DFT results

orthorhombic Y<sub>2</sub>Ni<sub>2</sub>Sn [Immm] by r2SCAN+rVV10 -> current spin polarization P (majority minus minority) 0.00 %, root-mean-square Fermi speed ⟨v_F²⟩^(1/2) 3.79 10⁵ m/s, smallest unscreened plasma frequency for any polarisation direction 2.85 eV, resistivity scaling figure of merit ρ<sub>0</sub> × λ 16.0 10⁻¹⁶ Ω m², product of bulk resistivity and mean free path along the most favourable axis 13.8 10⁻¹⁶ Ω m², highest ρλ among the transport axes 23.2 10⁻¹⁶ Ω m²
tetragonal Ba<sub>5</sub>SiI<sub>4</sub> [I4/m] by r2SCAN meta-GGA -> current spin polarization P (majority minus minority) 0.00 %, smallest unscreened plasma frequency for any polarisation direction 2.54 eV, free-carrier plasma frequency along the direction where it is highest 3.13 eV, resistivity scaling figure of merit ρ<sub>0</sub> × λ 35.3 10⁻¹⁶ Ω m², product of bulk resistivity and mean free path along the most favourable axis 28.1 10⁻¹⁶ Ω m², highest ρλ among the transport axes 40.4 10⁻¹⁶ Ω m²
tetragonal Co<sub>2</sub>Al<sub>3</sub> [I4/mmm] by r2SCAN meta-GGA -> current spin polarization P (majority minus minority) 0.00 %, smallest unscreened plasma frequency for any polarisation direction 1.48 eV, free-carrier plasma frequency along the direction where it is highest 4.43 eV, resistivity scaling figure of merit ρ<sub>0</sub> × λ 20.5 10⁻¹⁶ Ω m², product of bulk resistivity and mean free path along the most favourable axis 15.1 10⁻¹⁶ Ω m², highest ρλ among the transport axes 75.3 10⁻¹⁶ Ω m²
orthorhombic BiIn<sub>2</sub>Te<sub>3</sub> [Immm] by r2SCAN+rVV10 -> current spin polarization P (majority minus minority) 0.00 %, root-mean-square Fermi speed ⟨v_F²⟩^(1/2) 6.74 10⁵ m/s, smallest unscreened plasma frequency for any polarisation direction 3.81 eV, resistivity scaling figure of merit ρ<sub>0</sub> × λ 20.5 10⁻¹⁶ Ω m², product of bulk resistivity and mean free path along the most favourable axis 16.8 10⁻¹⁶ Ω m², highest ρλ among the transport axes 23.5 10⁻¹⁶ Ω m²
cubic SrVO<sub>3</sub> [Pm-3m] by r2SCAN meta-GGA -> current spin polarization P (majority minus minority) 100 %, smallest unscreened plasma frequency for any polarisation direction 3.27 eV, free-carrier plasma frequency along the direction where it is highest 3.27 eV, resistivity scaling figure of merit ρ<sub>0</sub> × λ 19.0 10⁻¹⁶ Ω m², product of bulk resistivity and mean free path along the most favourable axis 19.0 10⁻¹⁶ Ω m², highest ρλ among the transport axes 19.0 10⁻¹⁶ Ω m²
monoclinic Zr<sub>2</sub>Se<sub>3</sub> [C2/m] by r2SCAN meta-GGA -> current spin polarization P (majority minus minority) 0.00 %, smallest unscreened plasma frequency for any polarisation direction 2.84 eV, free-carrier plasma frequency along the direction where it is highest 4.02 eV, resistivity scaling figure of merit ρ<sub>0</sub> × λ 19.3 10⁻¹⁶ Ω m², product of bulk resistivity and mean free path along the most favourable axis 16.8 10⁻¹⁶ Ω m², highest ρλ among the transport axes 26.7 10⁻¹⁶ Ω m²
monoclinic InSn<sub>4</sub>Bi [C2/m] by r2SCAN meta-GGA -> current spin polarization P (majority minus minority) 0.00 %, smallest unscreened plasma frequency for any polarisation direction 7.24 eV, free-carrier plasma frequency along the direction where it is highest 8.99 eV, resistivity scaling figure of merit ρ<sub>0</sub> × λ 9.0 10⁻¹⁶ Ω m², product of bulk resistivity and mean free path along the most favourable axis 7.9 10⁻¹⁶ Ω m², highest ρλ among the transport axes 12.0 10⁻¹⁶ Ω m²
Pd4InGe [Pmc21] by r2SCAN meta-GGA -> current spin polarization P (majority minus minority) 0.00 %, smallest unscreened plasma frequency for any polarisation direction 2.68 eV, free-carrier plasma frequency along the direction where it is highest 4.36 eV, resistivity scaling figure of merit ρ<sub>0</sub> × λ 24.1 10⁻¹⁶ Ω m², product of bulk resistivity and mean free path along the most favourable axis 17.0 10⁻¹⁶ Ω m², highest ρλ among the transport axes 36.0 10⁻¹⁶ Ω m²
cubic tantalum carbide by r2SCAN meta-GGA -> current spin polarization P (majority minus minority) 0.00 %, smallest unscreened plasma frequency for any polarisation direction 8.48 eV, free-carrier plasma frequency along the direction where it is highest 8.48 eV, resistivity scaling figure of merit ρ<sub>0</sub> × λ 7.0 10⁻¹⁶ Ω m², product of bulk resistivity and mean free path along the most favourable axis 7.0 10⁻¹⁶ Ω m², highest ρλ among the transport axes 7.0 10⁻¹⁶ Ω m²
orthorhombic La<sub>2</sub>CdN [Cmcm] by r2SCAN meta-GGA -> current spin polarization P (majority minus minority) 0.00 %, smallest unscreened plasma frequency for any polarisation direction 1.88 eV, free-carrier plasma frequency along the direction where it is highest 3.64 eV, resistivity scaling figure of merit ρ<sub>0</sub> × λ 22.7 10⁻¹⁶ Ω m², product of bulk resistivity and mean free path along the most favourable axis 16.8 10⁻¹⁶ Ω m², highest ρλ among the transport axes 58.5 10⁻¹⁶ Ω m²
MgCu2-type YPt<sub>2</sub> by r2SCAN meta-GGA -> current spin polarization P (majority minus minority) 0.00 %, smallest unscreened plasma frequency for any polarisation direction 3.74 eV, free-carrier plasma frequency along the direction where it is highest 3.74 eV, resistivity scaling figure of merit ρ<sub>0</sub> × λ 17.8 10⁻¹⁶ Ω m², product of bulk resistivity and mean free path along the most favourable axis 17.8 10⁻¹⁶ Ω m², highest ρλ among the transport axes 17.8 10⁻¹⁶ Ω m²
HfZrPt6 [P4/mmm] by r2SCAN meta-GGA -> current spin polarization P (majority minus minority) 0.00 %, smallest unscreened plasma frequency for any polarisation direction 2.20 eV, free-carrier plasma frequency along the direction where it is highest 2.21 eV, resistivity scaling figure of merit ρ<sub>0</sub> × λ 80.5 10⁻¹⁶ Ω m², product of bulk resistivity and mean free path along the most favourable axis 80.4 10⁻¹⁶ Ω m², highest ρλ among the transport axes 80.7 10⁻¹⁶ Ω m²